First-principles data

r2SCAN gives Cl substituting for C next to N substituting for C (Cl<sub>C</sub>–N<sub>C</sub>) in 4H-silicon carbide (in its lowest form at each charge) (remark: not checked against measurements) a charge-state +1 relaxation volume, Fermi level pinned to the valence band edge of 12.6 Å^3, a relaxation volume ΔV<sub>rel</sub> of the +1 charge state, Fermi energy at the conduction band edge of 13.0 Å^3, a ∂E^f/∂ε<sub>biax</sub>, (001) plane, tensile ε > 0, q = +1, E<sub>F</sub> = VBM of -376 meV/%, a dE_f/dε for uniaxial stress ∥ [100] (ε > 0 in tension, q = +1, E<sub>F</sub> = E<sub>VBM</sub>, min. over orientations) of -273 meV/% and a maximum strain derivative of the defect formation energy over orientations, uniaxial tension along [100], charge state +1, Fermi level at the VBM of -77 meV/%.

r2SCAN predicts that La substituting for Hf next to Si substituting for Hf (La<sub>Hf</sub>–Si<sub>Hf</sub>) in polar orthorhombic hafnia (Pca2<sub>1</sub>, orthorhombic) (in its lowest form at each charge) (remark: not checked against measurements) has a charge-state -1 relaxation volume, Fermi level pinned to the valence band edge of 16.4 Å^3, a relaxation volume ΔV<sub>rel</sub> of the -1 charge state, Fermi energy at the conduction band edge of 14.6 Å^3, a ∂E^f/∂ε<sub>biax</sub>, (001) plane, tensile ε > 0, q = -1, E<sub>F</sub> = VBM of -346 meV/% and a ∂E<sub>form</sub>/∂ε for [100] uniaxial loading with free lateral relaxation, tensile strain positive, charge -1, Fermi energy at the VBM of -128 meV/%.

HSE06 gives Ga substituting for Al next to a native O interstitial (Ga<sub>Al</sub>–O<sub>i</sub>) in α-aluminum oxide (in its lowest form at each charge) (remark: not checked against measurements) an Ω<sub>rel</sub> at q = 0 of 10.6 Å^3, a biaxial strain coefficient of the formation energy, (001) plane, tensile strain positive, charge state q = 0 of -318 meV/%, a strain sensitivity of the defect formation energy under [100] uniaxial tensile stress, signed minimum over orientations (q = 0) of -145 meV/% and a rate of change of the formation energy with uniaxial-stress tensile strain along [100], q = 0, highest value over orientations of -71 meV/%.

DD-r²SCAN predicts that substitutional N next to a monovacancy (N<sub>Ge</sub>–V<sub>Ge</sub>) in Ge (germanium) (in its lowest form at each charge) has a charge-state -2 relaxation volume, Fermi level pinned to the valence band edge of -33.4 Å^3, a relaxation volume ΔV<sub>rel</sub> of the -2 charge state, Fermi energy at the conduction band edge of -48.9 Å^3, a lower bound over defect orientations of the formation energy change per unit tensile biaxial strain in the (001) plane, charge -2, Fermi level at VBM of 177 meV/%, a largest (most positive) strain derivative of the formation energy among defect orientations, (001) biaxial tension, charge state -2, Fermi level at the valence band maximum of 247 meV/%, a dE_f/dε for uniaxial stress ∥ [110] (ε > 0 in tension, q = -2, E<sub>F</sub> = E<sub>VBM</sub>, min. over orientations) of 37 meV/% and a maximum strain derivative of the defect formation energy over orientations, uniaxial tension along [110], charge state -2, Fermi level at the VBM of 205 meV/%.

DD-r²SCAN predicts that Nb substituting for Zr next to a vacancy on the Zr sublattice (Nb<sub>Zr</sub>–V<sub>Zr</sub>) in monoclinic zirconium dioxide (in its lowest form at each charge) (remark: not checked against measurements) has a charge-state -3 relaxation volume, Fermi level pinned to the valence band edge of 4.4 Å^3, a relaxation volume ΔV<sub>rel</sub> of the -3 charge state, Fermi energy at the conduction band edge of 3.5 Å^3, a ∂E^f/∂ε<sub>biax</sub>, (001) plane, tensile ε > 0, q = -3, E<sub>F</sub> = VBM of -165 meV/% and a ∂E<sub>form</sub>/∂ε for [100] uniaxial loading with free lateral relaxation, tensile strain positive, charge -3, Fermi energy at the VBM of -144 meV/%.

DD-r²SCAN gives Mn substituting for Ga next to H in an interstitial position (Mn<sub>Ga</sub>–H<sub>i</sub>) in GaN (gallium nitride) (in its lowest form at each charge) (remark: not checked against measurements) an Ω<sub>rel</sub> at q = 0 of 9.2 Å^3, a biaxial strain coefficient of the formation energy, (001) plane, tensile strain positive, charge state q = 0 of -181 meV/% and a formation energy change per unit tensile strain under [100] uniaxial stress, defect charge 0 of -61 meV/%.